Ga_Ge in Y2CdGe2 (P4/mbm, tetragonal) (site fraction 1/12) was studied in GGA-PBEsol, where its DOS within ~0.4 eV of EF equals 0.357 states/eV per atom.
The (001) surface of Ga2Al5N7 (C2/m) (12.8 Å film) was studied in HSE, where its electron affinity equals 2.72 eV.
Within r2SCAN+D3(BJ), Bi5SbTe9 (P3m1) is found to have a computed maximum bandgap in the neighbourhood of the Fermi energy of 0.599 eV and a computed electronic gap between occupied and empty levels of 0.599 eV.
Ba2SrFeO6 (I4/m) was studied in HSE, where its computed band gap equals 0.00 eV.